Task: estimate the PBEsol in Quantum ESPRESSO on r²SCAN+rVV10 geometries result for a T-phase (P42/nmc) HfO2 (100) film with 8 layers of metal ions and vacuum on both sides (indexed on a 3.6 × 3.6 × 5.2 Å cell, at +1.5% biaxial strain, bare) (remark: not checked against measurements; the film left that phase as it relaxed, and what it became depends on the search).
Answer: (E_slab − N·E_bulk)/(2A), with E_bulk at the same strain as the slab 1.243 J/m²

Q: What does LDA on r²SCAN+rVV10 geometries give for an unsupported (101) nanosheet comprising 12 cationic layers of orthorhombic Pca21-ZrO2 (polar axis c, bare, faces named by its polarization as cut) (remark: not checked against measurements; the film left that phase as it relaxed, and what it became depends on the search)?
A: The surface excess energy per unit area relative to the parent crystal, averaged over both sides is 1.946 J/m², the total energy relative to the bulk m-phase (P21/c) is 415.4 meV per cation and the vacuum level offset ΔE_vac (positive polar face minus negative polar face) is 0.01 eV.